Simulation summary

the reaction SiH4* → SiH3* + H* on Ru(0001) precovered with 1.9 acac per nm², 1.59 nm² cell, acac: acetylacetonate | rev-vdW-DF2 (remark: this method missed its lab check on clean surfaces' barriers) | energy of the transition state relative to the gas-phase reactant: -2.50 eV
reaction Al(acac)(CH3)2* → Al(acac)(CH3)* + CH3* on Rh(111), acac: acetylacetonate | RPBE//rev-vdW-DF2 | energy of the transition state relative to the gas-phase reactant: 0.57 eV
HCOOH* dissociation to CHOH* and O* on the PhEt-covered Mo(110) surface (1.7 PhEt/nm²), 1.75 nm² cell, PhEt: ethylbenzene | optB88-vdW//rev-vdW-DF2 (remark: the same calculation in rev-vdW-DF2 missed its lab check on clean surfaces' barriers; the search may have missed a lower arrangement of the layer; any barrier to entering the layer is left out) | energy of the transition state relative to the gas-phase reactant: -1.24 eV